Simulation summary

1. silicon on the hafnium site near the interface of a-HfO2 on a-SiO2, d = 0.3 Å from interface 2 into a-HfO2, local coordination 7 × O: HSE06 (remark: one site in one model; the glass itself may hold the carrier; not converged with the cell's size; this method missed its lab check; includes rebonding) mass-weighted distortion ΔQ (0/-2) 11.7 amu^½ Å
2. vacant As site near the boundary between Al2O3 and In0.5Ga0.5As(110), 3.1 Å deep in In0.5Ga0.5As, measured from interface 1 (upper (110) face of In0.5Ga0.5As against Al2O3), 2 Ga + 2 In neighbours: HSE06 (remark: one site in one model; one charge is only metastable; includes a wider rearrangement of the stack; not converged with the cell's size; this method missed its lab check; includes rebonding) mass-weighted distortion ΔQ (-1/-3) 15.6 amu^½ Å